DFT results

With r2SCAN+SOC, we obtain for holes in palmierite-type Ba₃Nb₂O₈ a Seebeck coefficient S at T = 900 K and doping concentration 1e+18 cm⁻³ of 859 μV K⁻¹, a Seebeck coefficient S at T = 900 K and doping concentration 1e+19 cm⁻³ of 661 μV K⁻¹, a Seebeck coefficient S at T = 900 K and doping concentration 1e+20 cm⁻³ of 462 μV K⁻¹ and a Seebeck coefficient S at T = 900 K and doping concentration 1e+21 cm⁻³ of 264 μV K⁻¹.